La<sub>14</sub>InAl (space group No. 123), neutral In-on-La antisite defect (InLa) (site 3 of 5), pure-element reservoirs, 32-atom supercell | r2SCAN meta-GGA | formation enthalpy -0.54 eV
MgCd<sub>2</sub>S<sub>3</sub> (space group No. 8), neutral missing Mg atom (VMg) (site 2 of 2), pure-element reservoirs, 36-atom supercell | DFT-LDA (remark: doubtful: it includes the strain energy of another functional's geometry) | formation enthalpy 6.00 eV
PdAuO<sub>2</sub> (space group No. 194), neutral Au-on-Pd antisite defect (AuPd), pure-element reservoirs, 32-atom supercell | rVV10 | formation enthalpy 1.53 eV
InSbSSe<sub>2</sub>, neutral missing Se atom (VSe) (next to 3 Sb) in a sheet, pure-element reservoirs, 35-atom supercell | SCAN+rVV10 (remark: doubtful: it includes the strain energy of another functional's geometry) | formation enthalpy 1.66 eV